Simulation summary

cubic aluminum nitride [F-43m], Al-site Cd, site fraction 1/16 | DFT-r2SCAN | total magnetic moment per cell 1 μ_B | largest single-site spin moment (m_max) 0.133 μ_B
Ba2ZrHfO6 [P4/mmm] | HSE06@PBE | computed largest energy gap near the Fermi level 5.172 eV | computed electronic gap between occupied and empty levels 5.172 eV